Computed values

| crystal | space group | case | theory | result |
|---|---|---|---|---|
| CsSc9Se12 | P31m | - | DFT (PBEsol) | total magnetic moment per atom 0.00 Bohr magnetons per atom |
| Ti2Co2Sb2H | P-42m | no spin | r²SCAN+rVV10 | theoretical density 7.49 g/cm^3; cohesive energy per atom 4.41 eV/atom |
| K2Zn2Ga7P9 | Imm2 | - | hybrid DFT (HSE06) | calculated VBM–CBM gap 1.62 eV |
| In2V3Cl8 | C2/m | - | r²SCAN+rVV10 | elastic shear modulus 7 GPa; Young modulus 19 GPa |